Simulation summary

1. beta-Ga2O3 (space group C2/m), Cu on Ga's site, charge +1, spin 3/2, on the Ga site with 6 O at a mean 2.00 Å, about Cs symmetry, nucleus: O with 2 Ga at 1.93 Å and 1 Cu at 2.03 Å, 2.03 Å from the atom with the most spin: r²SCAN on HSE06 geometries (remark: in a test radical the isotropic part was over 25% off the all-electron value) isotropic ¹⁷O hyperfine coupling a -47.1 MHz, axial ¹⁷O hyperfine coupling b (A∥ = a + 2b) -25.1 MHz
2. alpha-alumina (space group No. 167), missing O atom (v_O), charge -1, spin 1/2, about C1 symmetry, nucleus: O with 4 Al at 1.82 to 1.97 Å, 1.89 Å from the atom with the most spin: DD-PBE0 on HSE06 geometries (remark: this charge is never the stable one) isotropic ¹⁷O hyperfine coupling a -57.8 MHz, axial ¹⁷O hyperfine coupling b (A∥ = a + 2b) -5.19 MHz, quadrupole coupling eQVzz/h of ¹⁷O 2.36 MHz, net spin on the atom (in its Voronoi cell) 0.044 electrons
3. alpha-quartz silica, As–F defect pair (As_Si–F_i), charge -1, spin 1/2, about C1 symmetry, nucleus: O with 2 Si at 1.61 to 1.63 Å, 4.24 Å from the atom with the most spin: DD-PBE0 on HSE06 geometries (remark: this charge is never the stable one) isotropic ¹⁷O hyperfine coupling a -3.99 MHz, axial ¹⁷O hyperfine coupling b (A∥ = a + 2b) -1.85 MHz, quadrupole coupling eQVzz/h of ¹⁷O -4.81 MHz, net spin on the atom (in its Voronoi cell) 0.010 electrons
4. m-hafnium oxide, C–H defect pair (C_O–H_i), charge 0, spin 1/2, on the O site with 3 Hf at a mean 2.08 Å, about C1 symmetry, nucleus: O with 3 Hf at 2.05 to 2.13 Å, 2.86 Å from the atom with the most spin: PBEsol on HSE06 geometries (remark: this charge is never the stable one) isotropic ¹⁷O hyperfine coupling a -10.1 MHz, axial ¹⁷O hyperfine coupling b (A∥ = a + 2b) -5.66 MHz, quadrupole coupling eQVzz/h of ¹⁷O -0.64 MHz, net spin on the atom (in its Voronoi cell) 0.041 electrons
5. zinc oxide (ZnO), vanadium incorporated on the Zn sublattice, charge +2, spin 1/2, about Cs symmetry, nucleus: O with 4 Zn at 1.95 to 1.99 Å, 3.79 Å from the atom with the most spin, mean of 2 alike: r²SCAN on HSE06 geometries (remark: in a test radical the isotropic part was over 25% off the all-electron value) isotropic ¹⁷O hyperfine coupling a -1.32 MHz, axial ¹⁷O hyperfine coupling b (A∥ = a + 2b) -0.26 MHz
6. m-zirconia, Cu incorporated on the Zr sublattice (Cu_Zr), charge 0, spin 1/2, about C1 symmetry, nucleus: O with 3 Zr at 2.07 to 2.18 Å, 2.67 Å from the atom with the most spin: r²SCAN on HSE06 geometries (remark: in a test radical the isotropic part was over 25% off the all-electron value) isotropic ¹⁷O hyperfine coupling a -7.00 MHz, axial ¹⁷O hyperfine coupling b (A∥ = a + 2b) -6.24 MHz
7. hafnon (hafnium silicate), N–H defect pair (N_O–H_i), charge -1, spin 1/2, about C1 symmetry, nucleus: O with 1 Si at 1.61 Å and 2 Hf at 2.18 to 2.19 Å, 2.19 Å from the atom with the most spin: DD-PBE0 on HSE06 geometries (remark: this charge is never the stable one) isotropic ¹⁷O hyperfine coupling a 7.45 MHz, axial ¹⁷O hyperfine coupling b (A∥ = a + 2b) -1.54 MHz, net spin on the atom (in its Voronoi cell) 0.045 electrons
8. IGZO (InGaZnO4) (space group No. 10), Ga–Zn defect pair (Ga_Zn–Zn_Ga), Ga and Zn ordered in rows, charge +1, spin 1/2, about C1 symmetry, nucleus: O with 1 Zn at 1.97 Å and 3 In at 2.17 to 2.19 Å, 2.92 Å from the atom with the most spin: DD-PBE0 on HSE06 geometries isotropic ¹⁷O hyperfine coupling a -3.74 MHz, axial ¹⁷O hyperfine coupling b (A∥ = a + 2b) -5.63 MHz, quadrupole coupling eQVzz/h of ¹⁷O -0.75 MHz, net spin on the atom (in its Voronoi cell) 0.030 electrons
9. HfZrO4 (space group Pc), interstitial N, polar orthorhombic phase, Hf and Zr in alternate (001) planes, charge +2, spin 1/2, about C1 symmetry, nucleus: O with 1 N at 1.37 Å, 2 Hf at 2.25 to 2.27 Å and 1 Zr at 2.54 Å, 1.37 Å from the atom with the most spin: PBEsol on HSE06 geometries isotropic ¹⁷O hyperfine coupling a -12.4 MHz, axial ¹⁷O hyperfine coupling b (A∥ = a + 2b) -19.6 MHz, quadrupole coupling eQVzz/h of ¹⁷O -11.5 MHz, net spin on the atom (in its Voronoi cell) 0.112 electrons
10. bixbyite indium oxide, Fe incorporated on the In sublattice (Fe_In), charge 0, spin 5/2, on the In site with 6 O at a mean 2.19 Å, about C2 symmetry, nucleus: O with 1 Fe at 2.09 Å and 3 In at 2.16 to 2.24 Å, 2.09 Å from the atom with the most spin, mean of 2 alike: PBEsol on HSE06 geometries isotropic ¹⁷O hyperfine coupling a -11.5 MHz, axial ¹⁷O hyperfine coupling b (A∥ = a + 2b) -2.75 MHz, quadrupole coupling eQVzz/h of ¹⁷O 1.76 MHz, net spin on the atom (in its Voronoi cell) 0.135 electrons
11. rutile (titanium dioxide), Al incorporated on the Ti sublattice (Al_Ti), charge +1, spin 1, about Cs symmetry, nucleus: O with 2 Ti at 1.87 to 2.06 Å and 1 Al at 1.92 Å, 2.66 Å from the atom with the most spin: r²SCAN on HSE06 geometries (remark: in a test radical the isotropic part was over 25% off the all-electron value) isotropic ¹⁷O hyperfine coupling a -8.24 MHz, axial ¹⁷O hyperfine coupling b (A∥ = a + 2b) 3.30 MHz